Calculated properties

InTe (space group Fm-3m), I substituting for Te, 1 in 16 by DFT (LDA) (remark: doubtful: it includes the strain energy of another functional's geometry) -> substitution energy -0.16 eV
KMg4Sb3 (space group #123), substitutional Ca on the Mg site, site fraction 1/16 by hybrid DFT (HSE06) -> calculated largest eigenvalue gap in the neighborhood of the Fermi level 1.282 eV, calculated energy separation between the highest filled and lowest empty states 1.282 eV